Calculated properties

Calculations on Pca2₁ ZrO₂ with Ca on 3.12% and Ta on 6.25% of the cation sites (unstressed, disorder represented by a single Zr₂₉Ta₂CaO₆₄ quasirandom cell) with DFT (LDA) (remark: not checked against measurements) yield an ε_∞ (mean) of 5.51. With r2SCAN+rVV10, we obtain for Ru(0001)-(2×2)-O (0.25 ML, hcp sites) after adsorption of 15.9 Cl/nm² (1.01 nm^2 surface supercell) (remark: a rebuilt layer, which a real surface needn't reach) a q_Cl from Bader charge analysis, averaged over added Cl with 2 Ru in the first coordination shell of -0.39 e and an average Cl–Ru bond length of added Cl bonded to 2 Ru of 2.371 Å. Calculations on GaMe3 adsorbed on fluorinated monoclinic HfO2(-111), with 18.3 F per nm² (coverage 0.76 per nm², intact) with RPBE-D3//r2SCAN+rVV10 (remark: not checked against measurements; the surface is metastable, as it has a lower form) yield an adsorption energy, defined as E(adsorbate/surface) − E(surface) − E(free adsorbate) of -0.44 eV. With DFT-PBEsol, we obtain for AlN (wurtzite), Ca content 8.33% and Ti content 8.33% of cation sites ((0001) growth plane, -1% biaxial strain, disorder represented by a single quasi-random Al₄₀Ca₄Ti₄N₄₈ supercell) (remark: not checked against measurements) a static dielectric constant perpendicular to c at fixed strain of 9.45 and a static dielectric constant along c at fixed strain of 11.92. Calculations on the reaction HI* + O* → OH* + I* on Si-terminated PtSi(011) (axes b < a < c) with optB88-vdW//rev-vdW-DF2 (remark: the same calculation in rev-vdW-DF2 missed its lab check; the surface itself rearranges) yield a reaction barrier referenced to the separately adsorbed reactants of 0.00 eV. Calculations on the gas-phase dissociation Mo(NtBu)2Me → Mo(NtBu)2 + CH3 with ωB97M-V//ωB97X-D3(BJ) (remark: not checked against measurements; a ground state's spin is unsure) yield a BDE at 0 K of 2.96 eV. With HISS + transition-state theory with r2SCAN prefactors, we obtain for interstitial H in amorphous In-Zn oxide (In:Zn = 2:1) (168-atom sample no. 1) (remark: a learned potential made the glass; the activation energy is too high, to judge by measurements) a common logarithm of the defect's diffusion coefficient in cm² s⁻¹, charge state +1, 100 °C of -19.9, a common logarithm of the defect's diffusion coefficient in cm² s⁻¹, charge state +1, 200 °C of -15.7, a common logarithm of the defect's diffusion coefficient in cm² s⁻¹, charge state +1, 300 °C of -13.0 and a common logarithm of the defect's diffusion coefficient in cm² s⁻¹, charge state +1, 400 °C of -11.1. Calculations on shear displacement of 1/3[11̄00] across the (0001) slip plane in InN (P6₃mc) (glide set, ε_⊥ = +3% (tension positive), work against the corresponding fixed normal stress included) with DFT-r2SCAN (remark: not checked against measurements) yield an unstable stacking fault energy γ_usf with relaxation only normal to the slip plane of 1289 mJ/m², a fractional slip displacement at the energy maximum, relaxed only along the plane normal of 0.5, an ideal shear strength (atoms relaxed only normal to the slip plane) of 20.17 GPa and a GSFE at full slip (normal relaxation only) of 63.0 mJ/m². Calculations on neutral loss of NH₂ on electron ionization of gaseous YH₂(NH₂) (products: YH₂⁺ + NH₂ + 2 e⁻) with r2SCAN-D4//ωB97X-D3(BJ) (remark: not checked against measurements) yield a thermodynamic energy threshold E_thr at 0 K of 10.40 eV. Calculations on polar Pca2₁ HfO₂ containing Ca on 3.12% of cation sites together with compensating O-site vacancies on 1.56% of O sites (film orientation (111), biaxial strain +3%, alloy model: one Hf₃₁CaO₆₃ SQS, domain state: single, tensor axes: 1 = long axis, 3 = P direction from the fluorite reference) with r2SCAN+rVV10 (remark: functionals disagree widely) yield an electronic (clamped-ion) part of the piezoelectric coefficient e33 of 0.55 C/m2 and an internal-strain term of e33 of -1.97 C/m2. Calculations on the gas-phase dissociative ionization e⁻ + ZnMe(OCH2CF3) → ZnMe + OCH2CF3⁺ (rearranged) + 2 e⁻ with PBE0-D3(BJ)//ωB97X-D3(BJ) (remark: not checked against measurements) yield a thermodynamic energy threshold E_thr at 0 K of 11.74 eV. Calculations on a vacancy of Ga in zinc-blende GaAs (F-43m) (charge 0, spin 3/2, about C3v symmetry, nucleus: As with 3 Ga at 2.45 to 2.46 Å, 3.85 Å from the atom with the most spin, mean of 3 alike) with DFT-HSE06 yield a Voronoi atomic spin population ρ of 0.416 electrons, a site-projected net spin of s character (PAW sphere) of 0.021 electrons and a site-projected net spin of p character (PAW sphere) of 0.209 electrons. Calculations on polar orthorhombic (Pca21) HfO2 with Y on 3.12% of the cation sites and Nb on 3.12% of the cation sites (stress-free, one quasi-random Hf30YNbO64 cell) with r2SCAN+rVV10 yield a Born effective charge Z* of Y (average) of 4.02 e, a Born effective charge Z* of Hf (average) of 5.21 e, a Born effective charge Z* of Nb (average) of 6.15 e and a Born effective charge Z* of O (average) of -2.60 e. With transition-state theory on optB88-vdW//r2SCAN+rVV10, we obtain for the reaction [C2H5S]* + HfCl4 → Cl* + [C2H5S]HfCl3 at a full inhibitor layer of ethanethiol (bound by EtSH → C2H5S* + ½ H2; 6.1 per nm²) on clean (111) surface of copper (1.48 nm² supercell, gas pressure 10 Pa) (remark: not checked against measurements; a lower path may exist; from a constrained structure, not a true saddle; the separated products may be too high; the top may be a constrained point on the way into the layer; with estimated vibrations) a log₁₀ of the net reaction rate per surface site (s⁻¹) at 150 °C, side reactions ignored of -10.7, a log₁₀ of the net reaction rate per surface site (s⁻¹) at 250 °C, side reactions ignored of -8.7 and a log₁₀ of the net reaction rate per surface site (s⁻¹) at 350 °C, side reactions ignored of -7.2. Calculations on Zr on W's site beside a vacancy of S in free-standing monolayer 2H-WS2 with rev-vdW-DF2 yield a stable charge state at midgap Fermi level of -1 e. Calculations on the Niᵢ defect in corundum (Al₂O₃) (1 × 10^20 defects per cm^3, each with charge +2 and 2 unpaired electrons, no phonon scattering by free carriers) with PBEsol (partly with r2SCAN force constants) + T-matrix and Boltzmann transport (remark: the same calculation in r2SCAN missed its lab check on dopants that give free carriers; the defect's scattering is probably a little low; leaves out scattering by the defect's spin or reorientation) yield a mean phonon relaxation rate due to defect scattering at 2 THz of 1.3 ns⁻¹, a mean phonon relaxation rate due to defect scattering at 3 THz of 7.2 ns⁻¹, a mean phonon relaxation rate due to defect scattering at 4 THz of 27 ns⁻¹, a mean phonon relaxation rate due to defect scattering at 6 THz of 230 ns⁻¹, a mean phonon relaxation rate due to defect scattering at 8 THz of 180 ns⁻¹ and a mean phonon relaxation rate due to defect scattering at 12 THz of 190 ns⁻¹.